First-principles data

| compound | system | theory | remark | result |
|---|---|---|---|---|
| chlorine interstitial defect at the interface of SiO<sub>2</sub> with silicon (001), graded model | areal density 0.84 × 10¹⁴ cm⁻² | DFT (r2SCAN) | another sort of site lies lower; an idealized interface; this method failed its lab check | segregation energy from bulk Si -1.85 eV; ΔV<sub>dopant</sub> (electron energy, SiO<sub>2</sub> − Si) -0.19 eV |
| monoclinic As<sub>2</sub>Te<sub>3</sub>(100) deposited on rhombohedral NaTmS<sub>2</sub>(0001) | - | r2SCAN+rVV10 with HSE06 band edges | 4f levels left out | valence-band edge of the film above that of the substrate -0.05 eV; conduction-band edge of the film above that of the substrate -2.55 eV |